DFT results

HSE06 run on InGaZnO4 (P2/m), Al on Ga's site next to Li on Zn's site, with its cations ordered, net spin 2 μB at charge +1 and 1 μB at charge 0 (remark: the pair isn't bound at some charges) finished: charge-state transition level (0/+) referenced to the VBM = 0.24 eV, charge-state transition level (0/+) under the CBM = 2.78 eV
r2SCAN on r2SCAN+rVV10 geometries run on aminated monoclinic HfO2(001), with 3.8 bridging NH2 and 3.8 bridging OH per nm², surface Hf atom (bonded to 5 O and N, and to O of the adsorbate; 1.2 Å below the adsorbate-free surface's top heavy atom) beside reacted CoCp(CO)2 (turned into C7H7CoNO2 (with NH2 from the slab, on Hf)), coverage 0.95 per nm² (remark: the surface is metastable, as it has a lower form; other products may be lower) finished: Bader atomic charge q(Hf) in the electronic ground state = 2.62 e
DD-PBE0 on HSE06 geometries run on magnesia, H interstitial adjacent to Ga at the Mg position, charge +1, spin 1/2, about C4v symmetry, nucleus: Mg with 6 O at 2.04 to 2.20 Å and 1 H at 2.28 Å, 2.28 Å from the atom with the most spin, mean of 4 alike (remark: this charge is never the stable one; the isotropic part lacks core polarization) finished: isotropic part of the ²⁵Mg hyperfine tensor = 0.59 MHz, ²⁵Mg axial hyperfine parameter b (A∥ = a + 2b) = -0.15 MHz
optB88-vdW//rev-vdW-DF2 run on Ta(NH)F5* dissociation to Ta(NH)F4* + F* over ε-TaN(10-11) with N termination (remark: the same calculation in rev-vdW-DF2 missed its lab check) finished: activation barrier relative to the adsorbed reactant = 0.08 eV
HSE06 on r2SCAN geometries run on amorphous In-Zn oxide (In:Zn = 1:5), O atom (bonded to 4 Zn; 2.27 Å from the defect) at an O vacancy (charge +2; the missing O was bonded to 4 Zn; nearest metals Zn at 2.2 Å, Zn at 2.2 Å, Zn at 2.3 Å, Zn at 2.6 Å and In at 2.9 Å) (remark: such values missed their lab check; a learned potential made the glass; the sign means little, as η is near 1) finished: ¹⁷O QCC (C_Q) = -1.50 MHz
r2SCAN on HSE06 geometries run on HZO (Pc, monoclinic), Y at the Zr position adjacent to Y at the Hf position, polar orthorhombic phase, Hf and Zr in alternate (001) planes, charge -1, spin 1/2, about C1 symmetry, nucleus: Hf with 7 O at 2.05 to 2.21 Å, 2.16 Å from the atom with the most spin (remark: this charge is never the stable one; the isotropic part lacks core polarization) finished: isotropic hyperfine coupling constant of ¹⁷⁷Hf = -19.4 MHz, dipolar ¹⁷⁷Hf hyperfine coupling constant T (A∥ = a_iso + 2T) = 0.57 MHz
LAK on r2SCAN geometries run on amorphous Ga-Zn oxide (Ga:Zn = 1:1), Zn atom (bonded to 4 O; 3.74 Å from the defect) at an O vacancy (charge 0; the missing O was bonded to 1 Ga and 3 Zn; nearest metals Zn at 1.5 Å, Zn at 1.6 Å, Zn at 1.9 Å, Ga at 1.9 Å and Zn at 3.7 Å) (remark: such values missed their lab check; a learned potential made the glass) finished: zinc-67 quadrupolar coupling C_Q = 32.2 MHz
HSE06 run on V_Ga near the Al2SiO5/(0001)-oriented GaN interface, 1.5-Å depth in GaN relative to interface 2, (000-1) (N-polar) GaN face adjoining Al2SiO5, bonded to 4 N atoms (remark: one site in one model; the defect moves or rebonds away from this site; this method missed its lab check) finished: trap energy ET − EV for the +1/-1 transition, with respect to the a-Al2SiO5 valence band = 2.81 eV, depth of the (+1/-1) defect level below the conduction band edge of amorphous Al2SiO5 = 2.90 eV